Compound & Symmetry & System & Functional & Mean linear thermal expansion from 300 K to 1600 K in dynamics under a universal potential [10⁻⁶/K] & Largest less least expansion among the cell's axes, from 300 K to 1600 K, in dynamics under a universal potential [10⁻⁶/K] \\
\hline
CaCu$_4$MgO$_8$ & I-4 & temperature: 1600 & PET-MAD & 15.1 & 12.9 \\
Nb3B4 & Immm & temperature: 1600 & PET-MAD & 8.4 & 3.2 \\
TaNiGa & Cmcm & temperature: 1600 & PET-OMat & 13.5 & 7.9 \\
ThIr$_2$Si$_2$ & I4/mmm & temperature: 1600 & PET-MAD & 8.8 & 3.6 \\
HfPtCu & Cmcm & temperature: 1600 & PET-MAD & 10.3 & 21.2 \\